K2CaYbSb2 (P-4m2) was studied in r2SCAN+rVV10, where its field gradient Vzz (K) equals -0.31 ×10²¹ V/m², its field gradient's asymmetry (K) equals 0.27, its quadrupole coupling size (K) equals 0.446 MHz, its highest NQR line (K) equals 0.226 MHz, its field gradient Vzz (Ca) equals 1.26 ×10²¹ V/m² and its field gradient's asymmetry (Ca) equals 0.00.